compound, symmetry, system, functional, result
rhombohedral Al₂Ga₂AsSb₃, R3m, -, r2SCAN meta-GGA, heat of formation -0.30 eV/atom
monoclinic Ti₃ZrO₈, Cm, "(100) biaxial strain, ε∥ = +2.4%, ε⊥ = 0", GFN1-xTB (tight binding), directionally averaged hole effective mass (harmonic mean) 3.467 mₑ; E(ε) − E(0) 10.83 meV atom⁻¹; mean biaxial stress (tension positive) 5.937 GPa